{"compound": "V_O + 2 F near the amorphous SiO2/amorphous InGaZnO4 interface, model 2", "system": "1.3 Å into the a-InGaZnO4 from interface 2", "method": "DFT (r2SCAN)", "remark": "one site in one model; not checked against measurements", "binding energy against dissociation into 2 free F atoms (positive = bound), with charge 0 conserved [eV]": 10.16}
{"compound": "oxygen vacancy with 2 incorporated fluorine atoms near the interface of amorphous Al2O3 on amorphous InGaZnO4", "system": "6.4 Å into the a-InGaZnO4 from interface 1", "method": "DFT (r2SCAN)", "remark": "one site in one model; not checked against measurements", "binding energy against dissociation into 2 free F atoms (positive = bound), with charge 0 conserved [eV]": 9.22}
{"compound": "oxygen vacancy with 2 incorporated fluorine atoms near the interface of amorphous HfO2 on amorphous InGa3Zn2O8", "system": "1.0 Å into the a-HfO2 from interface 1", "method": "HISS", "remark": "one site in one model; includes a wider rearrangement of the stack; a lower structure may be missing; not checked against measurements", "binding energy against dissociation into 2 free F atoms (positive = bound), with charge +2 conserved [eV]": 5.78, "total binding energy with respect to 2 isolated F atoms (positive = stable), Fermi level at the a-InGa3Zn2O8 valence band edge [eV]": 5.78, "energy required to remove 2 F as free atoms, with EF at the mid-gap of amorphous InGa3Zn2O8 [eV]": 6.70, "binding energy against dissociation into 2 free F atoms (positive = bound), at EF = EC of amorphous InGa3Zn2O8 [eV]": 10.51}